First-principles data

Formula  Case  Method  Remark  Result
a-InGaZnO4 (low density, 5.53 g/cc)  O atom (bonded to 2 Ga and 1 Zn at 1.82 to 1.97 Å), pristine, quenched model 1  r²SCAN with semicore states  such values missed their lab check; a learned potential made the glass  oxygen-17 quadrupolar coupling C_Q 5.54 MHz
N in place of O at the 180° domain wall on (100) in polar orthorhombic (Pca21) Hf0.5Zr0.5O2  with the tetragonal pattern kept and the polar layers in register, cations ordered in planes that alternate along c, charge -1, defect at (0.25, 0.75, 0.25) of the non-polar parent's cell, 3-fold O site, one defect per 51 Å² of wall  r²SCAN+rVV10  -  min. N bond length (most stable DW site) 2.00 Å; Bader atomic charge of N in the minimum-energy configuration at the domain wall -1.66 e; shortest nitrogen bond in the energetically preferred domain 2.00 Å; Bader charge of N in its preferred domain -1.66 e
[ZrCl4(H2O)2] (solvent: water)  geometry: octahedral, multiplicity: 1  ωB97M-V/SMD//B3LYP-D4 with 12 explicit outer waters  -  Σq_IAO(outer H2O) 0.29 e
oxidation of the Ge–H bond in GeF3-H by peracetic acid in aqueous solution  extra explicit H2O: 3, etchant: 1 mol/L, reaction type: multistep oxidation  LC-ωPBE-D3(BJ)/SMD//B3LYP-D4  this method missed its lab check; the change with temperature is unreliable; ωB97M-V's barriers for Ge and SiGe are far above those from measured etch rates  log10 of the Eyring rate constant per bond (s⁻¹) at 80 °C and 1 M etchant -8.0
loss of one H atom from adsorbed CH2NH2 to the Al/Sc-terminated Al3Sc(111) surface, leaving CHNH2* and H*  -  RPBE//rev-vdW-DF2  -  barrier height from the adsorbed reactant to the transition state 1.23 eV
CH3CH2CH2(a) → CH3CHCH2(a) + H(a) on the Rh(111) facet  -  RPBE//rev-vdW-DF2  not checked against measurements  reaction energy E_rxn, non-interacting separate adsorbates -0.39 eV
slab model of the tetragonal ZrO2 (001) surface (P42/nmc, free-standing, 6 cation layers)  3.6 x 3.6 x 5.2 Å reference cell for hkl, uncovered surfaces  r²SCAN+rVV10  not checked against measurements  mean cation–O bond length for 2-coordinate O at the surface 2.03 Å; average Bader charge on surface O atoms bonded to 2 cations -1.27 e; mean cation–O bond length for 4-coordinate O at the surface 2.25 Å; average Bader charge on surface O atoms bonded to 4 cations -1.34 e
C54 TiSi2  arsenic atom occupying a silicon lattice site  RPBE  not checked against measurements  V_rel 2.5 Å3; rate of change of formation energy with (001) in-plane biaxial tensile strain -44 meV/%; formation energy change per unit tensile strain under [100] uniaxial stress -20 meV/%